DFT results

amorphous HfO2 surface with an OH density of 6.7 nm⁻², reaction O-H* + Ru(acac)3 → O-Ru(acac)2* + Hacac (Ru(acac)3 = tris(acetylacetonato)ruthenium), 2.39 nm² supercell, gas pressure 10 Pa / transition-state theory on r2SCAN+rVV10 (remark: this method missed its lab check on sticking probabilities; one patch of a glass that a learned potential made) / log10(r_net / s⁻¹) per site at 150 °C, competing reactions neglected: -2.8 / log10(r_net / s⁻¹) per site at 250 °C, competing reactions neglected: -2.5 / log10(r_net / s⁻¹) per site at 350 °C, competing reactions neglected: -2.8 / log10(r_net / s⁻¹) per site at 450 °C, competing reactions neglected: -3.0
TiN (100), bare, reaction [C4H9S]* + Ru(acac)2(CO)2 → [C4H9S]Ru(acac)2(CO)* + CO (Ru(acac)2(CO)2 = bis(acetylacetonato)dicarbonylruthenium) at a full inhibitor layer of butanethiol (bound by BuSH → C4H9S* + ½ H2; 5.6 per nm²), less one molecule per cell,, 1.78 nm² supercell, gas pressure 10 Pa / transition-state theory on optB88-vdW//r2SCAN+rVV10 (remark: not checked against measurements; a higher saddle may lie on the way; a structure isn't fully relaxed; from a constrained structure, not a true saddle; its electronic state is in doubt; the products lie above the transition state; the reference layer relaxed to a lower form; with estimated vibrations) / log10(r_net / s⁻¹) per site at 150 °C, competing reactions neglected: -36.6 / log10(r_net / s⁻¹) per site at 250 °C, competing reactions neglected: -29.8 / log10(r_net / s⁻¹) per site at 350 °C, competing reactions neglected: -25.2